Relaxed structures from a DFT study of interstitial B at the threading edge (a-type) dislocation in SiC (P63mc)

They can include metastable forms and reference structures, such as a clean host or a free molecule. Learned potentials proposed many of the starting structures, and made any amorphous part.

The defect in the dipole's cell (BC240Si240, charge -1), relaxed in r2SCAN:
481
Lattice="13.9724 -16.1839 0.0157 16.7774 16.1839 -0.0009 0 0 10.0766" pbc="T T T"
Si 19.749 -5.707 0.012
Si 3.008 -3.281 0.005
Si 8.894 -3.332 0.01
Si 11.841 -3.196 0.011
Si 14.884 -3.137 0.013
Si 18.019 -3.033 0.02
Si 9.931 -0.518 0.008
Si 12.94 -0.439 0.011
Si 15.994 -0.376 0.029
Si 23.388 -0.293 0.017
Si 4.058 2.115 0.009
Si 7.646 2.109 0.023
Si 10.841 2.251 0.005
Si 13.924 2.311 0.004
Si 9.006 4.929 0.001
Si 21.187 5.165 0.008
Si 4.799 -0.779 0.077
Si 7.1 -0.801 0.111
Si 19.113 -0.256 0.116
C 5.951 -3.484 1.849
C 14.862 -13.963 1.896
C 10.438 -11.253 1.885
C 13.505 -11.272 1.895
C 16.637 -11.302 1.906
C 8.995 -8.605 1.882
C 12.037 -8.606 1.891
C 15.117 -8.583 1.899
C 18.237 -8.542 1.906
C 21.332 -8.51 1.909
C 7.478 -6.021 1.876
C 10.494 -5.966 1.888
C 13.52 -5.904 1.896
C 16.607 -5.835 1.9
C 19.76 -5.679 1.912
C 22.891 -5.704 1.904
C 8.892 -3.363 1.886
C 3.022 -3.278 1.886
C 11.833 -3.223 1.899
C 14.861 -3.164 1.904
C 24.641 -3.072 1.899
C 17.984 -3.043 1.913
C 21.386 -2.803 1.903
C 7.27 -0.753 1.941
C 4.667 -0.691 1.925
C 1.843 -0.497 1.872
C 10.005 -0.538 1.887
C 12.927 -0.452 1.894
C 15.903 -0.394 1.907
C 26.59 -0.413 1.891
C 29.617 -0.446 1.893
C 23.577 -0.317 1.883
C 18.836 -0.156 1.908
C 4.12 2.098 1.895
C 7.507 2.067 1.905
C 10.766 2.225 1.896
C 13.864 2.303 1.889
C 25.528 2.309 1.872
C 28.538 2.252 1.886
C 16.838 2.397 1.877
C 19.763 2.498 1.867
C 22.601 2.451 1.868
C 5.823 4.832 1.892
C 8.973 4.904 1.901
C 12.097 4.985 1.893
C 15.156 5.034 1.886
C 24.195 5.008 1.876
C 18.17 5.072 1.879
C 21.186 5.102 1.877
C 22.722 7.628 1.876
C 10.465 7.695 1.892
C 13.565 7.698 1.887
C 16.619 7.698 1.884
C 19.655 7.669 1.879
C 21.199 10.2 1.874
C 18.181 10.314 1.882
C 12.063 10.39 1.885
C 15.146 10.367 1.884
C 16.826 13.023 1.885
C 13.781 13.057 1.885
Si 13.231 -14.861 2.522
Si 11.931 -12.161 2.52
Si 15.029 -12.178 2.52
Si 10.501 -9.496 2.521
Si 13.568 -9.491 2.524
Si 16.676 -9.478 2.524
Si 19.791 -9.485 2.524
Si 8.995 -6.871 2.522
Si 5.944 -6.84 2.521
Si 12.024 -6.838 2.524
Si 15.09 -6.779 2.526
Si 18.214 -6.678 2.527
Si 21.321 -6.633 2.527
Si 4.446 -4.266 2.515
Si 7.447 -4.304 2.516
Si 10.408 -4.213 2.523
Si 13.396 -4.117 2.527
Si 16.491 -4.023 2.531
Si 26.149 -4.008 2.528
Si 19.709 -3.761 2.54
Si 22.959 -3.849 2.529
Si 5.962 -1.785 2.511
Si 8.706 -1.614 2.523
Si 3.189 -1.516 2.532
Si 11.541 -1.434 2.524
Si 14.51 -1.372 2.528
Si 24.979 -1.301 2.517
Si 28.039 -1.35 2.525
Si 17.59 -1.242 2.533
Si 21.841 -0.901 2.525
Si 5.739 0.961 2.467
Si 9.282 1.19 2.506
Si 2.387 1.253 2.502
Si 12.426 1.325 2.518
Si 15.458 1.386 2.521
Si 23.977 1.449 2.503
Si 26.954 1.355 2.518
Si 18.374 1.501 2.507
Si 21.153 1.455 2.509
Si 4.219 3.921 2.498
Si 7.421 3.908 2.5
Si 10.588 4.03 2.512
Si 13.677 4.09 2.517
Si 16.696 4.143 2.517
Si 25.66 4.068 2.514
Si 19.698 4.215 2.516
Si 22.656 4.174 2.515
Si 8.925 6.746 2.514
Si 24.23 6.741 2.518
Si 12.031 6.789 2.516
Si 15.101 6.801 2.519
Si 18.137 6.808 2.519
Si 21.182 6.813 2.521
Si 19.667 9.392 2.52
Si 10.472 9.524 2.514
Si 13.589 9.481 2.516
Si 16.645 9.453 2.519
Si 15.267 12.137 2.516
Si 18.271 12.063 2.52
Si 17.078 14.799 2.513
C 5.949 -1.872 4.329
C 13.276 -14.867 4.422
C 11.95 -12.17 4.416
C 15.045 -12.183 4.421
C 10.508 -9.506 4.413
C 13.575 -9.499 4.42
C 16.681 -9.483 4.427
C 19.793 -9.501 4.433
C 8.996 -6.884 4.406
C 12.021 -6.852 4.416
C 5.942 -6.847 4.401
C 15.084 -6.788 4.426
C 18.215 -6.69 4.434
C 21.325 -6.651 4.435
C 4.441 -4.294 4.387
C 7.448 -4.335 4.392
C 10.403 -4.242 4.407
C 13.372 -4.135 4.422
C 16.469 -4.039 4.434
C 26.175 -4.015 4.429
C 22.98 -3.891 4.442
C 19.722 -3.774 4.444
C 8.736 -1.695 4.402
C 3.232 -1.538 4.406
C 11.502 -1.463 4.419
C 14.464 -1.396 4.424
C 28.085 -1.362 4.42
C 17.513 -1.282 4.432
C 25.021 -1.312 4.413
C 21.889 -1.088 4.444
C 5.668 1.049 4.414
C 9.25 1.184 4.424
C 2.42 1.256 4.414
C 12.368 1.312 4.423
C 26.994 1.345 4.414
C 15.392 1.372 4.423
C 24.004 1.422 4.398
C 21.121 1.539 4.418
C 18.294 1.556 4.415
C 4.22 3.929 4.409
C 7.411 3.88 4.415
C 10.572 4.017 4.416
C 13.653 4.077 4.418
C 16.669 4.147 4.414
C 25.672 4.055 4.409
C 19.674 4.244 4.396
C 22.66 4.171 4.396
C 8.919 6.729 4.418
C 24.232 6.735 4.404
C 12.025 6.777 4.417
C 15.093 6.797 4.413
C 18.126 6.813 4.404
C 21.18 6.813 4.4
C 16.65 9.45 4.406
C 19.664 9.384 4.399
C 10.479 9.507 4.419
C 13.597 9.475 4.413
C 15.292 12.128 4.408
C 18.289 12.054 4.4
C 17.127 14.782 4.409
B 20.808 0.01 4.654
Si 14.889 -13.97 5.044
Si 10.445 -11.266 5.04
Si 13.516 -11.281 5.041
Si 16.642 -11.307 5.038
Si 8.994 -8.618 5.041
Si 12.039 -8.616 5.042
Si 15.117 -8.588 5.043
Si 18.237 -8.551 5.044
Si 21.331 -8.522 5.045
Si 7.475 -6.041 5.042
Si 10.489 -5.985 5.043
Si 13.511 -5.913 5.045
Si 16.6 -5.837 5.048
Si 19.757 -5.69 5.043
Si 22.905 -5.726 5.046
Si 5.948 -3.529 5.047
Si 8.885 -3.421 5.049
Si 3.047 -3.293 5.034
Si 11.807 -3.24 5.044
Si 14.831 -3.168 5.047
Si 24.667 -3.07 5.046
Si 21.429 -2.873 5.049
Si 4.784 -0.708 5
Si 15.878 -0.405 5.049
Si 26.628 -0.425 5.041
Si 23.577 -0.326 5.018
Si 18.836 -0.135 5.048
Si 7.499 2.025 5.038
Si 4.117 2.112 5.019
Si 10.744 2.215 5.04
Si 28.564 2.239 5.042
Si 13.833 2.281 5.046
Si 25.537 2.287 5.041
Si 22.602 2.425 5.023
Si 19.705 2.521 5.032
Si 5.822 4.82 5.029
Si 8.966 4.88 5.027
Si 12.088 4.969 5.035
Si 15.143 5.021 5.04
Si 24.194 4.994 5.036
Si 18.151 5.073 5.039
Si 21.179 5.086 5.032
Si 22.717 7.617 5.039
Si 10.466 7.679 5.032
Si 13.565 7.69 5.036
Si 16.616 7.694 5.037
Si 19.652 7.66 5.037
Si 21.196 10.184 5.039
Si 18.19 10.306 5.035
Si 12.074 10.385 5.034
Si 15.157 10.361 5.035
Si 16.858 13.013 5.034
Si 13.813 13.053 5.031
Si 17.958 -3.025 5.053
Si 7.252 -1.015 5.096
Si 9.945 -0.558 5.066
Si 1.919 -0.507 5.055
Si 12.88 -0.47 5.051
Si 29.672 -0.456 5.05
Si 16.801 2.381 5.056
C 14.876 -13.965 6.938
C 13.509 -11.269 6.931
C 16.633 -11.299 6.934
C 10.443 -11.25 6.926
C 9.002 -8.589 6.921
C 12.038 -8.597 6.929
C 15.115 -8.581 6.936
C 18.235 -8.558 6.943
C 21.332 -8.525 6.945
C 7.481 -6.007 6.916
C 10.488 -5.95 6.925
C 13.513 -5.896 6.935
C 16.606 -5.84 6.945
C 19.749 -5.712 6.945
C 22.881 -5.71 6.948
C 5.949 -3.504 6.908
C 8.861 -3.351 6.915
C 3.04 -3.288 6.903
C 11.801 -3.217 6.929
C 14.842 -3.161 6.938
C 24.616 -3.057 6.942
C 5.126 -0.787 6.875
C 6.762 -0.808 6.89
C 2.042 -0.511 6.937
C 9.787 -0.543 6.943
C 12.841 -0.46 6.938
C 29.694 -0.452 6.938
C 15.865 -0.406 6.937
C 26.621 -0.419 6.93
C 23.576 -0.331 6.904
C 4.113 2.118 6.923
C 7.579 2.098 6.935
C 10.782 2.238 6.936
C 28.554 2.248 6.931
C 13.859 2.298 6.937
C 25.529 2.3 6.925
C 16.848 2.359 6.941
C 22.625 2.519 6.89
C 19.741 2.555 6.904
C 5.831 4.812 6.931
C 8.99 4.915 6.923
C 12.103 4.993 6.928
C 15.159 5.03 6.928
C 24.205 5.038 6.915
C 18.161 5.098 6.918
C 21.183 5.151 6.901
C 10.467 7.698 6.928
C 13.567 7.705 6.927
C 16.617 7.714 6.921
C 19.649 7.693 6.913
C 22.723 7.655 6.914
C 21.196 10.211 6.912
C 18.185 10.325 6.915
C 12.06 10.401 6.928
C 15.152 10.379 6.923
C 16.854 13.027 6.917
C 13.791 13.065 6.92
C 17.978 -3.062 6.95
C 21.315 -2.836 6.952
C 18.842 -0.302 6.953
Si 4.575 -2.498 7.545
Si 22.32 0.822 7.543
Si 16.529 -13.103 7.566
Si 13.365 -13.047 7.563
Si 11.992 -10.369 7.562
Si 15.085 -10.383 7.563
Si 18.231 -10.414 7.565
Si 8.961 -10.326 7.561
Si 7.486 -7.723 7.562
Si 10.517 -7.707 7.563
Si 13.564 -7.686 7.564
Si 16.658 -7.657 7.565
Si 19.775 -7.582 7.565
Si 22.876 -7.563 7.568
Si 5.954 -5.19 7.563
Si 8.956 -5.099 7.567
Si 11.959 -5.002 7.563
Si 15.014 -4.956 7.566
Si 18.123 -4.866 7.567
Si 24.495 -4.853 7.565
Si 21.308 -4.734 7.568
Si 7.335 -2.546 7.569
Si 10.235 -2.326 7.565
Si 13.242 -2.249 7.565
Si 16.308 -2.183 7.57
Si 26.269 -2.189 7.563
Si 23.086 -2.07 7.565
Si 19.462 -2.03 7.579
Si 3.759 0.343 7.565
Si 8.077 0.342 7.586
Si 0.57 0.447 7.557
Si 11.217 0.458 7.571
Si 14.271 0.515 7.571
Si 25.176 0.538 7.559
Si 28.224 0.48 7.565
Si 17.263 0.585 7.593
Si 20.076 0.861 7.569
Si 5.841 2.939 7.567
Si 9.12 3.103 7.558
Si 12.271 3.198 7.562
Si 27.08 3.171 7.561
Si 15.313 3.252 7.57
Si 24.124 3.305 7.555
Si 18.249 3.362 7.567
Si 21.19 3.453 7.553
Si 7.387 5.795 7.552
Si 10.518 5.875 7.554
Si 13.614 5.918 7.558
Si 22.713 5.938 7.559
Si 16.645 5.959 7.56
Si 19.66 5.973 7.559
Si 21.189 8.496 7.558
Si 12.024 8.603 7.554
Si 15.103 8.606 7.556
Si 18.145 8.579 7.556
Si 19.728 11.149 7.555
Si 13.641 11.285 7.552
Si 16.709 11.256 7.554
Si 18.427 13.898 7.553
Si 15.39 13.958 7.551
C 8.953 -10.318 9.443
C 7.489 -7.706 9.442
C 5.958 -5.158 9.434
C 4.518 -2.483 9.427
C 7.391 -2.503 9.437
C 3.57 0.372 9.433
C 8.269 0.383 9.443
C 25.062 0.553 9.449
C 22.044 0.83 9.436
C 20.401 0.859 9.448
C 27.049 3.185 9.445
C 24.099 3.311 9.429
C 18.297 3.371 9.436
C 21.202 3.502 9.42
C 16.659 5.967 9.446
C 19.666 5.994 9.438
C 22.719 5.959 9.436
C 21.195 8.511 9.44
C 15.101 8.614 9.449
C 18.143 8.589 9.444
C 19.715 11.157 9.445
C 13.625 11.293 9.449
C 16.693 11.267 9.448
C 18.377 13.911 9.445
C 15.344 13.967 9.446
C 14.447 -15.722 9.456
C 16.501 -13.093 9.47
C 13.332 -13.035 9.458
C 11.98 -10.359 9.454
C 15.075 -10.376 9.464
C 18.23 -10.415 9.472
C 10.519 -7.698 9.451
C 13.565 -7.676 9.46
C 16.662 -7.653 9.467
C 19.774 -7.575 9.473
C 22.876 -7.559 9.473
C 8.973 -5.079 9.45
C 11.974 -4.986 9.459
C 15.031 -4.944 9.464
C 18.136 -4.86 9.47
C 24.484 -4.849 9.465
C 21.311 -4.74 9.478
C 10.284 -2.301 9.455
C 13.291 -2.233 9.463
C 16.364 -2.173 9.473
C 26.225 -2.183 9.463
C 19.553 -2.051 9.497
C 23.043 -2.076 9.467
C 11.321 0.484 9.452
C 14.36 0.538 9.46
C 28.147 0.491 9.455
C 17.405 0.62 9.462
C 5.844 2.899 9.466
C 9.149 3.122 9.465
C 12.307 3.218 9.459
C 15.352 3.275 9.451
C 7.388 5.797 9.46
C 10.527 5.888 9.459
C 13.626 5.931 9.453
C 12.022 8.611 9.452
Si 14.827 -13.958 10.083
Si 13.49 -11.261 10.081
Si 16.618 -11.292 10.085
Si 10.424 -11.24 10.078
Si 8.995 -8.581 10.08
Si 12.034 -8.589 10.081
Si 15.113 -8.571 10.082
Si 18.234 -8.55 10.084
Si 21.331 -8.515 10.086
Si 7.481 -5.985 10.081
Si 10.497 -5.941 10.082
Si 13.526 -5.881 10.083
Si 16.617 -5.823 10.083
Si 22.879 -5.705 10.082
Si 5.949 -3.441 10.064
Si 24.585 -3.043 10.082
Si 21.309 -2.861 10.082
Si 1.911 -0.498 10.067
Si 26.526 -0.403 10.083
Si 29.611 -0.441 10.084
Si 25.478 2.313 10.07
Si 28.505 2.257 10.078
Si 16.92 2.371 10.082
Si 19.818 2.536 10.082
Si 22.57 2.509 10.078
Si 5.831 4.813 10.069
Si 12.125 5.004 10.077
Si 15.183 5.039 10.078
Si 24.187 5.036 10.076
Si 18.188 5.095 10.08
Si 10.473 7.706 10.072
Si 13.572 7.713 10.074
Si 16.623 7.714 10.077
Si 19.654 7.703 10.079
Si 22.726 7.664 10.078
Si 21.2 10.231 10.078
Si 18.175 10.329 10.077
Si 12.05 10.41 10.069
Si 15.14 10.385 10.073
Si 16.817 13.038 10.075
Si 13.757 13.076 10.071

The defect in the dipole's cell (BC240Si240, charge +1), relaxed in r2SCAN:
481
Lattice="13.9724 -16.1839 0.0157 16.7774 16.1839 -0.0009 0 0 10.0766" pbc="T T T"
Si 3.011 -3.272 0.005
Si 8.902 -3.334 0.008
Si 11.849 -3.201 0.01
Si 14.892 -3.145 0.01
Si 18.028 -3.047 0.011
Si 9.945 -0.524 0.009
Si 12.957 -0.446 0.009
Si 16.01 -0.385 0.017
Si 4.051 2.113 0.01
Si 7.646 2.102 0.024
Si 10.845 2.244 0.006
Si 9.006 4.919 0.003
Si 4.809 -0.773 0.075
Si 7.114 -0.803 0.11
Si 19.148 -0.254 0.05
C 5.959 -3.475 1.849
C 19.714 2.585 1.85
C 14.847 -13.964 1.898
C 10.426 -11.256 1.885
C 13.496 -11.275 1.896
C 16.629 -11.306 1.907
C 8.994 -8.604 1.88
C 12.036 -8.609 1.891
C 15.116 -8.586 1.9
C 18.234 -8.554 1.908
C 21.331 -8.526 1.91
C 7.482 -6.016 1.874
C 10.501 -5.969 1.886
C 13.529 -5.905 1.896
C 16.617 -5.839 1.901
C 19.762 -5.706 1.913
C 22.895 -5.737 1.903
C 8.908 -3.369 1.884
C 3.025 -3.267 1.886
C 11.851 -3.227 1.898
C 14.885 -3.163 1.903
C 24.625 -3.076 1.898
C 18.018 -3.047 1.912
C 21.388 -2.893 1.898
C 7.301 -0.762 1.935
C 4.68 -0.68 1.926
C 1.84 -0.493 1.873
C 10.034 -0.545 1.888
C 12.972 -0.455 1.895
C 15.982 -0.384 1.904
C 26.54 -0.414 1.893
C 29.595 -0.445 1.894
C 23.455 -0.313 1.896
C 18.915 -0.11 1.896
C 4.106 2.102 1.896
C 7.502 2.061 1.906
C 10.771 2.216 1.897
C 28.517 2.249 1.888
C 13.873 2.301 1.889
C 25.494 2.3 1.874
C 16.836 2.41 1.872
C 22.586 2.459 1.852
C 5.819 4.824 1.894
C 8.974 4.894 1.903
C 12.098 4.979 1.894
C 15.151 5.041 1.885
C 24.188 5.011 1.871
C 18.149 5.109 1.873
C 21.18 5.127 1.872
C 22.723 7.64 1.874
C 10.466 7.683 1.893
C 13.561 7.701 1.887
C 16.609 7.717 1.882
C 19.651 7.686 1.877
C 21.201 10.211 1.872
C 18.179 10.327 1.881
C 12.057 10.389 1.885
C 15.139 10.376 1.884
C 16.821 13.03 1.885
C 13.77 13.062 1.884
Si 13.217 -14.86 2.524
Si 11.923 -12.162 2.522
Si 15.02 -12.181 2.523
Si 10.499 -9.495 2.522
Si 13.565 -9.494 2.525
Si 16.671 -9.487 2.527
Si 19.788 -9.5 2.527
Si 8.998 -6.866 2.521
Si 5.947 -6.825 2.519
Si 12.028 -6.84 2.525
Si 15.092 -6.784 2.527
Si 18.212 -6.702 2.529
Si 21.323 -6.665 2.531
Si 4.451 -4.253 2.514
Si 7.454 -4.299 2.514
Si 10.42 -4.217 2.523
Si 13.408 -4.12 2.528
Si 16.502 -4.035 2.533
Si 26.15 -4.011 2.529
Si 22.981 -3.919 2.535
Si 19.71 -3.832 2.545
Si 5.98 -1.774 2.511
Si 8.73 -1.625 2.522
Si 3.195 -1.505 2.533
Si 11.57 -1.441 2.526
Si 14.555 -1.378 2.532
Si 24.941 -1.312 2.528
Si 28.016 -1.35 2.527
Si 5.711 0.98 2.472
Si 9.279 1.176 2.508
Si 2.374 1.257 2.504
Si 12.431 1.321 2.519
Si 15.46 1.395 2.525
Si 23.949 1.447 2.519
Si 26.935 1.357 2.521
Si 18.363 1.574 2.525
Si 4.21 3.92 2.502
Si 7.418 3.9 2.502
Si 10.588 4.022 2.513
Si 13.675 4.092 2.518
Si 25.651 4.07 2.516
Si 16.686 4.169 2.518
Si 22.649 4.216 2.515
Si 19.672 4.298 2.516
Si 8.926 6.731 2.517
Si 12.032 6.782 2.518
Si 15.097 6.812 2.519
Si 18.125 6.843 2.518
Si 21.181 6.844 2.519
Si 24.229 6.754 2.517
Si 19.666 9.412 2.519
Si 10.48 9.502 2.516
Si 13.589 9.484 2.516
Si 16.641 9.47 2.518
Si 15.264 12.145 2.516
Si 18.272 12.076 2.519
Si 17.07 14.803 2.514
Si 17.646 -1.275 2.554
Si 21.873 -1.168 2.571
Si 21.097 1.712 2.56
C 5.958 -1.864 4.327
C 13.264 -14.866 4.423
C 11.942 -12.172 4.417
C 15.038 -12.185 4.423
C 10.505 -9.507 4.413
C 13.573 -9.501 4.421
C 16.678 -9.489 4.429
C 19.792 -9.512 4.436
C 8.999 -6.882 4.404
C 12.026 -6.854 4.416
C 5.943 -6.838 4.399
C 15.089 -6.792 4.427
C 18.216 -6.704 4.436
C 21.326 -6.669 4.438
C 4.444 -4.284 4.386
C 7.454 -4.331 4.39
C 10.414 -4.245 4.405
C 13.385 -4.137 4.422
C 16.484 -4.043 4.435
C 26.168 -4.017 4.43
C 22.975 -3.912 4.445
C 19.725 -3.802 4.446
C 8.752 -1.703 4.402
C 3.237 -1.528 4.406
C 11.52 -1.469 4.418
C 14.489 -1.4 4.422
C 28.071 -1.362 4.42
C 17.544 -1.289 4.43
C 25.001 -1.318 4.412
C 21.871 -1.125 4.43
C 5.656 1.059 4.416
C 9.253 1.176 4.425
C 2.411 1.26 4.415
C 12.375 1.308 4.423
C 26.98 1.344 4.414
C 15.401 1.371 4.423
C 23.987 1.42 4.401
C 18.298 1.568 4.414
C 21.116 1.561 4.392
C 4.214 3.928 4.412
C 7.409 3.873 4.416
C 10.573 4.01 4.417
C 13.656 4.075 4.418
C 25.662 4.054 4.41
C 16.669 4.154 4.414
C 22.653 4.182 4.392
C 19.669 4.264 4.392
C 8.92 6.718 4.42
C 24.229 6.741 4.402
C 12.026 6.772 4.418
C 15.092 6.802 4.413
C 18.123 6.828 4.402
C 21.178 6.828 4.396
C 19.664 9.397 4.397
C 10.48 9.496 4.42
C 13.595 9.476 4.413
C 16.648 9.46 4.405
C 15.288 12.134 4.408
C 18.289 12.064 4.399
C 17.122 14.787 4.409
B 20.807 0.007 4.572
Si 14.882 -13.97 5.046
Si 10.443 -11.264 5.042
Si 13.512 -11.282 5.043
Si 16.637 -11.312 5.041
Si 8.996 -8.612 5.04
Si 12.04 -8.618 5.043
Si 15.117 -8.594 5.045
Si 18.235 -8.567 5.047
Si 21.33 -8.543 5.049
Si 7.478 -6.034 5.041
Si 10.494 -5.986 5.043
Si 13.516 -5.918 5.045
Si 16.605 -5.849 5.05
Si 19.758 -5.725 5.049
Si 5.954 -3.522 5.045
Si 8.895 -3.425 5.049
Si 3.05 -3.283 5.033
Si 11.817 -3.245 5.044
Si 14.841 -3.176 5.048
Si 4.793 -0.699 5.001
Si 26.623 -0.423 5.044
Si 23.58 -0.326 5.025
Si 18.836 -0.126 5.044
Si 7.492 2.018 5.04
Si 4.109 2.114 5.022
Si 10.742 2.209 5.041
Si 28.559 2.241 5.045
Si 13.83 2.282 5.047
Si 25.536 2.291 5.044
Si 22.611 2.446 5.027
Si 19.692 2.551 5.039
Si 5.818 4.81 5.032
Si 8.964 4.869 5.029
Si 12.085 4.965 5.037
Si 15.137 5.029 5.041
Si 24.195 5.007 5.037
Si 18.142 5.095 5.04
Si 21.175 5.11 5.032
Si 22.718 7.631 5.038
Si 10.466 7.666 5.034
Si 13.562 7.691 5.037
Si 16.611 7.708 5.037
Si 19.649 7.678 5.036
Si 21.198 10.197 5.038
Si 18.189 10.319 5.035
Si 12.072 10.379 5.036
Si 15.155 10.367 5.036
Si 16.857 13.02 5.034
Si 13.809 13.053 5.033
Si 22.905 -5.752 5.051
Si 24.662 -3.084 5.051
Si 17.971 -3.047 5.058
Si 21.414 -2.926 5.063
Si 7.269 -1.025 5.099
Si 9.956 -0.563 5.065
Si 1.919 -0.503 5.056
Si 12.891 -0.472 5.052
Si 29.667 -0.453 5.051
Si 15.886 -0.403 5.051
Si 16.792 2.394 5.058
C 14.867 -13.966 6.94
C 10.436 -11.252 6.927
C 13.503 -11.271 6.933
C 16.628 -11.304 6.936
C 9.001 -8.586 6.92
C 12.037 -8.6 6.929
C 15.114 -8.585 6.938
C 18.234 -8.569 6.945
C 21.331 -8.539 6.947
C 7.483 -6.002 6.915
C 10.492 -5.951 6.924
C 13.518 -5.899 6.935
C 16.611 -5.845 6.946
C 19.751 -5.729 6.948
C 5.953 -3.5 6.906
C 8.869 -3.353 6.914
C 3.042 -3.281 6.903
C 11.811 -3.221 6.928
C 14.854 -3.166 6.938
C 24.606 -3.063 6.944
C 5.133 -0.784 6.875
C 6.771 -0.808 6.889
C 2.039 -0.509 6.937
C 9.8 -0.549 6.942
C 12.859 -0.465 6.937
C 29.684 -0.452 6.938
C 15.888 -0.41 6.937
C 26.606 -0.421 6.932
C 18.872 -0.3 6.936
C 23.556 -0.339 6.899
C 4.108 2.117 6.926
C 7.581 2.093 6.938
C 10.788 2.231 6.937
C 28.543 2.246 6.933
C 13.866 2.295 6.938
C 25.518 2.297 6.927
C 16.854 2.361 6.942
C 22.618 2.528 6.884
C 19.74 2.571 6.897
C 5.829 4.803 6.933
C 8.99 4.906 6.925
C 12.104 4.988 6.929
C 15.159 5.033 6.928
C 24.2 5.044 6.914
C 18.157 5.112 6.916
C 21.18 5.166 6.897
C 10.467 7.689 6.93
C 13.565 7.706 6.927
C 16.614 7.723 6.92
C 19.647 7.705 6.911
C 22.723 7.665 6.912
C 21.197 10.22 6.911
C 18.184 10.335 6.914
C 12.056 10.399 6.929
C 15.148 10.383 6.922
C 16.851 13.031 6.917
C 13.785 13.065 6.921
C 22.88 -5.724 6.951
C 17.992 -3.067 6.952
C 21.312 -2.851 6.957
Si 4.58 -2.492 7.545
Si 22.32 0.832 7.532
Si 21.189 3.474 7.545
Si 16.523 -13.107 7.569
Si 13.359 -13.048 7.566
Si 11.989 -10.37 7.563
Si 15.082 -10.388 7.565
Si 18.227 -10.426 7.567
Si 8.961 -10.32 7.56
Si 7.488 -7.716 7.56
Si 10.519 -7.707 7.562
Si 13.564 -7.69 7.564
Si 16.659 -7.667 7.567
Si 19.774 -7.604 7.568
Si 22.875 -7.582 7.57
Si 5.957 -5.183 7.562
Si 8.961 -5.098 7.566
Si 11.964 -5.006 7.563
Si 15.018 -4.964 7.566
Si 18.128 -4.881 7.567
Si 24.493 -4.864 7.565
Si 21.308 -4.764 7.568
Si 7.341 -2.547 7.569
Si 10.243 -2.33 7.565
Si 13.249 -2.256 7.564
Si 16.316 -2.193 7.568
Si 26.265 -2.194 7.564
Si 23.081 -2.084 7.561
Si 19.48 -2.045 7.566
Si 3.76 0.343 7.566
Si 8.085 0.339 7.587
Si 0.566 0.447 7.558
Si 11.226 0.453 7.571
Si 14.281 0.514 7.57
Si 25.167 0.536 7.561
Si 28.217 0.479 7.567
Si 17.278 0.589 7.584
Si 20.083 0.882 7.552
Si 5.838 2.931 7.57
Si 9.12 3.096 7.56
Si 12.27 3.195 7.563
Si 27.076 3.172 7.563
Si 15.31 3.257 7.569
Si 24.124 3.315 7.551
Si 18.242 3.382 7.56
Si 7.386 5.78 7.555
Si 10.516 5.866 7.555
Si 13.61 5.919 7.559
Si 16.638 5.973 7.558
Si 19.656 5.992 7.557
Si 22.713 5.954 7.557
Si 21.188 8.509 7.557
Si 12.021 8.598 7.555
Si 15.098 8.612 7.556
Si 18.142 8.592 7.555
Si 19.729 11.159 7.555
Si 13.638 11.285 7.553
Si 16.707 11.262 7.554
Si 18.427 13.902 7.554
Si 15.387 13.959 7.551
C 8.949 -10.315 9.442
C 7.49 -7.701 9.44
C 5.961 -5.153 9.433
C 8.978 -5.08 9.448
C 4.523 -2.477 9.428
C 7.4 -2.504 9.434
C 3.569 0.371 9.434
C 8.285 0.379 9.443
C 22.036 0.844 9.422
C 20.403 0.89 9.434
C 27.035 3.181 9.448
C 24.092 3.316 9.425
C 18.289 3.388 9.428
C 21.198 3.522 9.413
C 16.652 5.979 9.443
C 19.661 6.008 9.435
C 22.717 5.97 9.433
C 21.193 8.52 9.438
C 15.095 8.62 9.448
C 18.139 8.599 9.443
C 19.715 11.165 9.444
C 13.619 11.295 9.449
C 16.689 11.273 9.447
C 18.375 13.914 9.445
C 15.336 13.968 9.446
C 14.437 -15.724 9.458
C 16.492 -13.097 9.472
C 13.319 -13.039 9.46
C 11.974 -10.363 9.455
C 15.07 -10.38 9.466
C 18.227 -10.424 9.474
C 10.52 -7.699 9.45
C 13.566 -7.679 9.461
C 16.663 -7.659 9.469
C 19.774 -7.589 9.476
C 22.875 -7.572 9.474
C 11.981 -4.989 9.459
C 15.038 -4.949 9.465
C 18.144 -4.866 9.472
C 24.478 -4.855 9.466
C 21.311 -4.759 9.477
C 10.296 -2.305 9.454
C 13.306 -2.238 9.462
C 16.379 -2.179 9.472
C 26.214 -2.186 9.463
C 19.568 -2.052 9.492
C 23.03 -2.082 9.466
C 11.341 0.477 9.453
C 14.385 0.533 9.461
C 25.033 0.545 9.456
C 28.129 0.488 9.458
C 17.43 0.614 9.468
C 5.842 2.892 9.468
C 9.154 3.114 9.467
C 12.314 3.213 9.46
C 15.355 3.277 9.451
C 7.387 5.786 9.462
C 10.528 5.88 9.46
C 13.624 5.932 9.453
C 12.018 8.609 9.453
Si 22.564 2.524 10.05
Si 14.818 -13.96 10.085
Si 13.483 -11.264 10.083
Si 16.611 -11.299 10.087
Si 10.418 -11.24 10.078
Si 8.995 -8.576 10.078
Si 12.033 -8.591 10.081
Si 15.11 -8.577 10.084
Si 18.231 -8.564 10.085
Si 21.331 -8.532 10.088
Si 7.484 -5.979 10.079
Si 10.501 -5.942 10.081
Si 13.529 -5.886 10.083
Si 16.619 -5.834 10.083
Si 19.748 -5.731 10.087
Si 22.883 -5.728 10.079
Si 5.954 -3.436 10.063
Si 24.584 -3.054 10.076
Si 21.317 -2.897 10.063
Si 1.909 -0.496 10.067
Si 26.51 -0.408 10.079
Si 29.602 -0.442 10.084
Si 23.352 -0.297 10.076
Si 13.925 2.31 10.081
Si 25.467 2.312 10.07
Si 28.494 2.255 10.079
Si 16.918 2.384 10.074
Si 19.807 2.57 10.057
Si 5.828 4.802 10.072
Si 12.125 5 10.078
Si 15.179 5.048 10.076
Si 24.184 5.048 10.069
Si 18.178 5.121 10.073
Si 21.184 5.19 10.076
Si 10.474 7.695 10.073
Si 13.57 7.715 10.074
Si 16.617 7.729 10.075
Si 19.651 7.722 10.076
Si 22.727 7.679 10.075
Si 21.202 10.242 10.076
Si 18.174 10.341 10.076
Si 12.05 10.406 10.069
Si 15.138 10.391 10.073
Si 16.816 13.043 10.075
Si 13.754 13.075 10.07
